First-principles data

Mn2NbHf (space group #123), W-for-Nb substitution (W_Nb), 1 out of 8 | r2SCAN | substitution energy E_sub 0.13 eV
Sr6GeN2 (space group C2/m) | PBEsol | enthalpy of formation -0.51 eV atom⁻¹
Sn3Co2 (space group #194), (0001) slab, 18.9 Å thick | OFR2 | density of electronic states g(E) within roughly 0.2 eV on either side of the Fermi level 0.720 states/eV per atom
aluminum diboride (space group #191), (10-11) slab, 6.1 Å thick | HSE06 (remark: doubtful: it includes the strain energy of another functional's geometry) | E_surf 1.84 J/m^2
chalcopyrite AgInSe2 (space group I-42d), Ni substituting for Ag, 1 in 8 | r2SCAN | unit-cell parameter a 6.121 Å | c-axis length 11.77 Å | mean distance between the dopant and its 4 nearest neighbours 2.419 Å | per-atom volume change ΔV/V_0 -1.794 %
V3TaTe8 (space group #187) | r²SCAN+D3(BJ) | unit-cell parameter a 3.656 Å | c-axis length 26.93 Å
ordered LaZr0.5Ti0.5Si (space group #115) | WC | density of electronic states g(E) within roughly 0.4 eV on either side of the Fermi level 1.239 states/eV per atom
Fe3Co (space group P4/nmm), neutral Fe vacancy (site 1 of 3), 32-atom cell, Co-rich | r2SCAN | E_form 2.02 eV
ordered LaHf0.5Zr0.5Pt (space group #72), (001) slab, 7.0 Å thick | HISS | work function 3.09 eV
AlCo2Si, slab cut parallel to the (110) plane, roughly 8 angstroms thick, using the ordered phase's crystallographic axes, outermost aluminum atoms replaced by zinc | GAM | density of electronic states g(E) within roughly 0.2 eV on either side of the Fermi level 0.623 states/eV per atom | spin polarization around the Fermi energy -18.90 % | maximum local spin moment 0.804 μ_B
SrTcO3 (space group C2/m) | r²SCAN+rVV10 | volume per atom 14.8 A^3/atom
PtIr3 (space group #139), Cu-for-Pt substitution (Cu_Pt), 1 out of 8 | MS-B86bl | density of electronic states g(E) within roughly 0.4 eV on either side of the Fermi level 1.076 states/eV per atom
Sr8BaAs6 (space group #148) | DD-PBE0 | theoretical widest DOS gap near the Fermi level E_F 1.147 eV | theoretical ε(lowest unoccupied) − ε(highest occupied) 1.147 eV
LuB2C (space group #55) | r2SCAN | enthalpy of formation -0.66 eV atom⁻¹
Cd3Se2Te (space group I-4m2), neutral Te-on-Se antisite, 30-atom cell, from the pure elements | PBEsol | E_form 0.39 eV
Pd3Ni7 (space group C2/m), neutral Ni vacancy (site 1 of 4), 30-atom cell | r2SCAN | density of electronic states g(E) within roughly 0.4 eV on either side of the Fermi level 1.128 states/eV per atom | spin polarization around the Fermi energy -75.16 % | maximum local spin moment 0.885 μ_B
Pt8PdCu2 (space group C2/m), (100) surface, 13.4 Å film | HISS | density of electronic states g(E) within roughly 0.2 eV on either side of the Fermi level 0.696 states/eV per atom
Ga5Zn2Ti5 (space group #12), neutral Zn vacancy (V_Zn), supercell size: 36 atoms, reference: pure elements | r²SCAN+SOC | E_form 1.28 eV
In2GaP3 (space group Pmn21), neutral Ga-on-P antisite (next to 4 In), 24-atom cell | LDA | maximum local spin moment 0.000 μ_B
PbCdSn2S4 (space group Pm), sheet, 2 layers | HSE06 | theoretical electronic band gap 0.15 eV
NiTi3S6 (space group #148), (11-20) slab, 8.6 Å thick | r2SCAN | work function 5.48 eV
Mg6ZnAl (space group C2/m), Li substituting for Zn, 1 in 4 | HSE06 (remark: doubtful: it includes the strain energy of another functional's geometry) | substitution energy E_sub -0.16 eV
In5GaPSb5 (space group Cm), neutral In vacancy (site 5 of 5), 36-atom cell, from the pure elements | MS1 (remark: doubtful: it includes the strain energy of another functional's geometry) | E_form 2.23 eV
PdGeS3, In-for-Pd substitution (In_Pd) in a sheet, 1 out of 4 | MGGAC (remark: doubtful) | theoretical widest DOS gap near the Fermi level E_F 0.791 eV